DFT results

| formula | symmetry | theory | result |
|---|---|---|---|
| K3LuSb2O6 | P-3m1 | r²SCAN | volume 18.3 Å³/atom |
| Li4MgNi3O8 | P2/c | HSE | calculated band gap 1.81 eV |